Simulation summary

With r2SCAN, we obtain for V_O defect in the interface region of Al2O3 on Al0.25Ga0.75N(0001) (1.7 Å inside the a-Al2O3 layer, measured from interface 2 with the N-face (000-1) of Al0.25Ga0.75N, site bonded to 3 Al atoms) (remark: one site in one model; a metastable level in HSE06; the defect moves or rebonds away from this site; the same calculation in HSE06 missed its lab check) a transition level above valence band of Al0.25Ga0.75N (+1/0) of 1.52 eV.
With r2SCAN, we obtain for an N vacancy near the interface of Si3N4 deposited on the polar faces of Al0.25Ga0.75N (0.8 Å into the Al0.25Ga0.75N from interface 2 (N-face (000-1) Al0.25Ga0.75N against Si3N4), site bonded to 3 Ga + 1 Si) (remark: one site in one model; a metastable level in HSE06; the same calculation in HSE06 missed its lab check) a transition level above valence band of Al0.25Ga0.75N (+3/+2) of 0.39 eV.